Simulation summary

Formula & Symmetry & Theory & Remark & Result \\
\hline
HfCuSiAs & P4/nmm & r²SCAN+SOC & The undoped crystal's own electrons and holes change the coefficient by 10 μV/K or more up to 10²¹ per cm³ at 300 K, up to 10²¹ at 600 K and up to 10²¹ at 900 K, and the second set's often at heavier doping and lower temperature too. Those values, of which some even have their sign reversed, hang on the overlap, and on giving electrons and holes the same relaxation time. r2SCAN can close a real gap & thermopower S (undoped, a direction, 300 K) -6 μV/K; thermopower S (undoped, a direction, 600 K) -15 μV/K; thermopower S (undoped, a direction, 900 K) -19 μV/K; intrinsic Scc(300 K) -1 μV/K; intrinsic Scc(600 K) -3 μV/K; intrinsic Scc(900 K) -5 μV/K \\
WMo2Te6 & P3m1 & r²SCAN and r²SCAN+rVV10 & - & ordinary refractive index 4.214; n (E ∥ c) 2.630 \\